Simulation summary

compound; space group; theory; remark; net magnetic moment [μB/atom]
Sr₃LaAgMn₂O₉; Cc; r2SCAN+U; the magnetic order is undecided; 0.2
yttrium niobium oxide (YNb₃O₆); P-62m; HSE06; -; 0.0
LiAlW₂Si₃N₈; P2₁/m; r²SCAN; -; 0.0
NH₄In₄I₅; P-4; r²SCAN; -; 0.0
TiNb2Cu; R-3m; r²SCAN; the magnetic order is undecided; 0.1
silver indium selenide (AgInSe₂); Cmmm; r2SCAN+rVV10; -; 0.0
Tl₂Si₂O₅; Fm-3; r²SCAN; -; 0.0
Sr₁₄Ge₁₁N₆; Pmmn; r2SCAN+rVV10; -; 0.0
LiIn3Se4; Pm-3m; r²SCAN; -; 0.0
Cu3Mg2SbO6; R-3c; r²SCAN; -; 0.0
Ni₃H₂Se; I4/mmm; PBEsol; -; 0.0
Hf₅Si₃B; P6₃/mcm; PBEsol; -; 0.0
molybdenum nickel boride (Mo₃NiB₃); Cmcm; r²SCAN; -; 0.0
lithium boride (LiB); R-3m; r2SCAN+D4; -; 0.0
LiAgIn2Te4; I-4; r2SCAN+rVV10; -; 0.0
AgGa₂AsS₂; P6₃mc; r²SCAN; -; 0.0